We ran r2SCAN on ZnAl2O4 spinel (space group Fd-3m) (+3% shear strain between [001] and [110]) and found that its electron effective mass is 0.37 m_e.

When Sm2Au2In (space group Cmmm) is calculated with PBEsol, the density of states within about 0.2 eV of the Fermi level is 4.062 states/eV per atom, the spin polarisation near the Fermi level is 86.96 % and the largest spin moment on one atom is 5.461 μB.

We ran PBEsol on Cu2HgSiSeS2Te (space group Cm) (uniaxial ε_[001] = +3%, ε⊥ = 0) (remark: doubtful: the gap is so narrow that the bands may be inverted) and found that its hole mass (harmonic mean over directions) is 0.670 m_e.

We ran r2SCAN on PbIn2O4 (space group R-3m) (remark: doubtful: it includes the strain energy of another functional's geometry) and found that its formation energy is -1.51 eV/atom.

When SnY4S7 (space group P-3m1) (at 1.5 GPa) is calculated with optPBE-vdW, the volume is 24.9 Å³/atom.

When stannite Cu2CdSnSe4 (space group I-42m) (-3% uniaxial strain along [100], other dimensions held) is calculated with r2SCAN, the mean distance to the nearest neighbour is 2.446 Å, the shortest distance from Cu to its first shell of neighbours is 2.394 Å and the longest distance from Cu to its first shell of neighbours is 2.396 Å.

When SbTeSe4 (space group P2/m) is calculated with optPBE-vdW, the density of states within about 0.4 eV of the Fermi level is 0.361 states/eV per atom.

We ran PBEsol on Ni5Cu2Au2 (space group Immm) ((001) in-plane biaxial strain of -2%) (remark: doubtful) and found that its energy relative to the unstrained cell is 9.614 meV/atom.